Computed values

WMoAl2N4 (11-20) in P3m1, t_film = 4.5 Å by r2SCAN+SOC (remark: doubtful: it includes the strain energy of another functional's geometry) => γ_surf 1.8 J/m2
H2InPO5 (100) in P-1, t_film = 10.4 Å by DFT (PBEsol) => γ_surf 0.9 J/m2
YAg2Al2 (110) in P4/nmm, t_film = 4.2 Å by PET-OMAD-S (machine-learned potential) => γ_surf 1.3 J/m2
BaSr3Zn2 (110) in P4mm, t_film = 5.5 Å by vdW-DF (remark: doubtful: it includes the strain energy of another functional's geometry) => γ_surf 0.6 J/m2